Simulation summary

AbA BcB AbA BcB polytype of 4-layer WS₂, sites lettered from the bottom, anions in capitals, in an applied vertical field D/ε0, positive upward, atoms held fixed by HSE06 on r2SCAN+rVV10 geometries (remark: not checked against measurements) → out-of-plane electronic polarizability per area over ε0 (slope of the potential step against the field) 20.18 Å
parallel-aligned InSe homobilayer with AbbA-BccB stacking order, sites lettered from the bottom, anions in capitals, in an applied vertical field D/ε0, positive upward, atoms held fixed by r2SCAN+rVV10 (remark: not checked against measurements) → out-of-plane electronic polarizability per area over ε0 (slope of the potential step against the field) 14.37 Å